{"compound": "Ti₂AuZn", "space_group": "Pmmm, #47", "method": "DFT (r2SCAN)", "electric field gradient Vzz at Au [×10²¹ V/m²]": -17.0, "asymmetry parameter η of the Au EFG tensor": 0.37}
{"compound": "Y₃AuS₆", "space_group": "P1̄, #2", "method": "DFT (r2SCAN)", "Y a-axis RMS displacement at 298 K [Å]": 0.090, "Y rms displacement from equilibrium along b, ⟨u_b²⟩^(1/2), at 298 K [Å]": 0.103, "Y c-axis RMS displacement at 298 K [Å]": 0.104, "Au a-axis RMS displacement at 298 K [Å]": 0.088, "Au rms displacement from equilibrium along b, ⟨u_b²⟩^(1/2), at 298 K [Å]": 0.075, "Au c-axis RMS displacement at 298 K [Å]": 0.078}
{"compound": "BaOs₂O₆", "space_group": "P3̄1m, #162", "method": "DFT (r2SCAN)", "electric field gradient Vzz at Os [×10²¹ V/m²]": 15.1, "asymmetry parameter η of the Os EFG tensor": 0.00}
{"compound": "A-La₂O₃", "system": "W atom occupying a La lattice site (WLa)", "method": "r²SCAN with HSE06 band edges", "remark": "further charges may be stable", "charge-state transition level (+3/+2) referenced to the VBM [eV]": 3.40, "charge-state transition level (+3/+2) under the CBM [eV]": 1.89, "charge-state transition level (+2/0) referenced to the VBM [eV]": 3.68, "charge-state transition level (+2/0) under the CBM [eV]": 1.61, "charge-state transition level (0/-1) referenced to the VBM [eV]": 4.25, "charge-state transition level (0/-1) under the CBM [eV]": 1.04}
{"compound": "LaIrZn₂Al", "space_group": "Imm2, #44", "method": "DFT (r2SCAN)", "electric field gradient Vzz at Ir [×10²¹ V/m²]": -11.7, "asymmetry parameter η of the Ir EFG tensor": 0.65}
{"compound": "Cs₂Rb₄Au₂O", "space_group": "I4/mmm, #139", "method": "DFT (r2SCAN)", "electric field gradient Vzz at Au [×10²¹ V/m²]": -6.47, "asymmetry parameter η of the Au EFG tensor": 0.00, "Au NQCC (absolute value) [MHz]": 85.6, "highest Au NQR frequency [MHz]": 42.8}
{"compound": "W₅Si₃(101) [I4/mcm] on BiVO₄(010) [Pbcn]", "method": "r²SCAN+rVV10 with HSE06 band edges", "remark": "this method failed a lab check: a barrier's change between two metals on one substrate", "barrier height ΦBn [eV]": 0.21}
{"compound": "antiperovskite Fe₃CuN", "method": "DFT (r2SCAN)", "volume scaling exponent of the magnetic moment": 0.70}
{"compound": "BaAg₂SnS₄", "space_group": "I222, #23", "system": "r²SCAN-relaxed geometry", "method": "evGW0", "theoretical E_gap [eV]": 1.90, "experimental value": "band gap 1.88 eV (orthorhombic, single crystal)"}
{"compound": "CaFeP", "space_group": "P4/nmm, #129", "method": "r²SCAN with spin–orbit coupling", "anisotropy constant K [MJ/m³]": -0.071, "magnetocrystalline anisotropy energy [meV per magnetic atom]": -0.024}
{"compound": "PtGa", "space_group": "P63/mmc", "method": "DFT (r2SCAN)", "electric field gradient Vzz at Pt [×10²¹ V/m²]": -38.3, "asymmetry parameter η of the Pt EFG tensor": 0.00}
{"compound": "La₂RhPdAu", "space_group": "P2₁/m, #11", "method": "DFT (r2SCAN)", "asymmetry parameter η of the Pd EFG tensor": 0.03}
{"compound": "LaCuTeS", "space_group": "P2₁/c, #14", "method": "GW (G0W0@r²SCAN)", "theoretical E_gap [eV]": 1.22}
{"compound": "Ca₂MnNi₄Ge₃", "space_group": "P4̄m2, #115", "method": "r²SCAN with spin–orbit coupling", "orbital moment μL of Mn for spins parallel to the c axis [μB]": 0.015, "Mn orbital moment for magnetization along the a axis [μB]": 0.015}
{"compound": "ZnS", "space_group": "P63mc", "method": "DFT (r2SCAN)", "Fröhlich α (electrons)": 0.548, "electron polaron effective mass [m₀]": 0.24}
{"compound": "ScNi₂Pd", "space_group": "P4/mmm, #123", "method": "r²SCAN with spin–orbit coupling", "magnetocrystalline anisotropy energy [meV per magnetic atom]": -0.018}
{"compound": "Zr(0001) on NaCl(001) (rock salt structure)", "method": "r²SCAN+rVV10", "interfacial separation [Å]": 3.07}
{"compound": "In8SnBi2", "space_group": "Immm", "method": "DFT (r2SCAN)", "convex hull distance ΔE_hull [meV/atom]": 82}
{"compound": "ErIr₃B₂", "space_group": "P6/mmm, #191", "system": "electron carriers", "method": "hybrid DFT (HSE06)", "600 K Seebeck coefficient when doped to 1e+18 carriers per cubic centimeter [uV/K]": -9, "600 K Seebeck coefficient when doped to 1e+19 carriers per cubic centimeter [uV/K]": -9, "600 K Seebeck coefficient when doped to 1e+20 carriers per cubic centimeter [uV/K]": -9, "600 K Seebeck coefficient when doped to 1e+21 carriers per cubic centimeter [uV/K]": -9}
{"compound": "Ge₁₆Si₄₀Te₄₄ glass", "method": "r²SCAN with HSE06's shift", "remark": "a learned potential made the glass; this method failed a lab check: Tauc gap, between like materials", "theoretical optical band gap (Tauc) [eV]": 0.786}
{"compound": "C₁₂H₁₄O₁₆Zn₃", "space_group": "P1̄, #2", "system": "electron carriers", "method": "r²SCAN with spin–orbit coupling", "remark": "The electrons are so heavy that they may hop rather than move in bands, which the calculation assumes", "(PF/τ)_max (300 K) [×10¹⁰ W/(m K² s)]": 8.4, "(PF/τ)_max (600 K) [×10¹⁰ W/(m K² s)]": 8.6, "(PF/τ)_max (900 K) [×10¹⁰ W/(m K² s)]": 8.5}
{"compound": "Ca₂Pd₃AgSn₄", "space_group": "P4̄m2, #115", "method": "DFT (r2SCAN)", "C44 [GPa]": 5.5}
{"compound": "GaVO₄", "space_group": "Cmcm, #63", "system": "interstitial H (Hᵢ)", "method": "DD-RSH-CAM", "charge-state transition level (+1/0) referenced to the VBM [eV]": 3.22, "charge-state transition level (+1/0) under the CBM [eV]": 3.10}
{"compound": "CuZn3InS5", "space_group": "P1", "method": "GW (G0W0@r²SCAN)", "theoretical E_gap [eV]": 2.31}
{"compound": "NiAs(101̄1) [P6₃/mmc]/InS(100) [Pnnm] stack", "method": "r²SCAN+rVV10", "potential step due to the interface dipole [eV]": -0.66}
{"compound": "Ca₂PbOsO₆", "space_group": "R3, #146", "method": "DFT (r2SCAN)", "electric field gradient Vzz at Os [×10²¹ V/m²]": 2.89, "asymmetry parameter η of the Os EFG tensor": 0.00, "Os NQCC (absolute value) [MHz]": 60.1, "highest Os NQR frequency [MHz]": 30.0}
{"compound": "Zr₂RuPtSb₂", "space_group": "I4̄2d, #122", "method": "r²SCAN with spin–orbit coupling", "remark": "The undoped crystal's own electrons and holes change the coefficient by 10 μV/K or more up to 10¹⁸ per cm³ at 900 K, and the second set's often at heavier doping and lower temperature too. Those values hang on the gap, and on giving electrons and holes the same relaxation time. HSE06 gives these bands a gap of 1.59 eV", "thermoelectric power of the undoped crystal at 600 K [uV/K]": 185}
{"compound": "θ-Al₂O₃", "system": "oxygen divacancy (VO–VO)", "method": "DFT (r2SCAN)", "charge-state transition level (+2/0) referenced to the VBM [eV]": 2.56, "charge-state transition level (0/-1) referenced to the VBM [eV]": 5.47}
{"compound": "Ge", "system": "substitutional Ru (RuGe)", "method": "hybrid DFT (HSE06)", "remark": "further charges may be stable", "zero-phonon line (ZPL) for hole capture at q = -1 [eV]": 0.57, "reorganization energy for hole capture by the q = -1 defect [eV]": 0.22, "average phonon energy ⟨ħω⟩ for hole trapping at a defect of charge -1 [meV]": 22, "lower-bound Huang-Rhys factor for capture of a hole by the defect with charge -1": 10.2, "classical activation energy for non-radiative capture of a hole by the defect with charge -1 [eV]": 0.13, "emission peak energy for radiative hole capture in charge state -1 [eV]": 0.34}
{"compound": "Sc₃IrIn₃Ge₂", "space_group": "P6̄2m, #189", "method": "DFT (r2SCAN)", "Ir NQCC (absolute value) [MHz]": 84.8, "highest Ir NQR frequency [MHz]": 42.4}
{"compound": "MnP₂S₈", "space_group": "P1̄, #2", "method": "r²SCAN+rVV10 shifted to the HSE06 gap", "theoretical absorption onset energy minus bandgap [eV]": 0.04, "optical absorption edge at 10 μm⁻¹ (direct transitions only) [eV]": 1.82, "direct absorption coefficient at 589 nm [per μm]": 18, "ideal solar cell efficiency η (thickness L = 0.5 μm, direct absorption) [%]": 31.5}
{"compound": "Ni4Zn", "space_group": "I4/m", "method": "r²SCAN with spin–orbit coupling", "anisotropy constant K [MJ/m³]": -0.14, "magnetocrystalline anisotropy energy [meV per magnetic atom]": -0.012}